| crystal | symmetry | case | method | remark | surface formation energy [J m⁻²] | observed |
|---|---|---|---|---|---|---|
| monoclinic CdHg₂Zn₃Se₆ | Cm | (010) facet, 12.7 Å film | MACE-MPA-0 (machine-learned potential) | - | 0.16 | - |
| hcp Sc | P6₃/mmc | (101̄0) facet, 5.7 Å film | PET-MAD-S 1.6 (machine-learned potential) | - | 1.32 | - |
| tetragonal ScInN₂ | P4/mmm | (110) facet, 9.2 Å film | PET-MAD-S 1.6 (machine-learned potential) | - | 1.12 | - |
| SnS2 | I-42d | (110) surface, 6.1 Å film | DFT-PBEsol | - | 0.29 | - |
| β-Sn | I41/amd | (001) surface, 8.7 Å film | DFT-PBEsol | - | 0.69 | Sn (I41/amd): mean surface energy = 0.685 J/m² (at the melting point) |
| θ-Al2Cu | I4/mcm | (100) surface, 9.1 Å film | PET-OMAD-S (machine-learned potential) | - | 1.47 | - |
| Ti2CoCu | P21/m | (010) surface, 6.0 Å film | DFT (r2SCAN) | doubtful: it includes the strain energy of another functional's geometry | 1.75 | - |
| Mg5ZnO6 | P31m | (10-10) surface, 9.9 Å film | MACE-MPA-0+D3(BJ) (machine-learned potential) | - | 1.70 | - |
| trigonal In₆P₃SbAs₂ | P31m | (101̄0) facet, 12.8 Å film | r2SCAN+rVV10 | - | 0.65 | - |
| B3 MgO | - | (110) facet, 6.5 Å film | DFT (r2SCAN) | - | 1.54 | MgO (Fm-3m): surface energy = 1.2 J/m² (single crystal, solid-vapour) |
| hcp Zn | P63/mmc | (0001) surface, 7.2 Å film | DFT-PBEsol | - | 0.51 | surface energy = 0.4 J/m² (single crystal, (0001) face, 298 K, approximate value, cleavage) |
| orthorhombic Cd₂HgSeTe₂ | Imm2 | (010) facet, 4.6 Å film | DFT-PBE | - | 0.13 | - |
| rhombohedral BaSrF₄ | R3̄m | (112̄0) facet, 6.4 Å film | DFT (LDA) | - | 0.71 | - |
| Cu | - | (001) facet, 10.9 Å film | SevenNet-0 (machine-learned potential) | - | 1.48 | Cu (Fm-3m): mean surface energy = 1.67 J/m² (near melting point) |
| C40 TaSi₂ | P6₂22 | (0001) facet, 13.1 Å film | DFT-PBEsol | - | 2.62 | - |
| rhombohedral Hg₂Zn₃S₅ | R3m | (112̄0) facet, 3.9 Å film | DFT-PBEsol | - | 0.27 | - |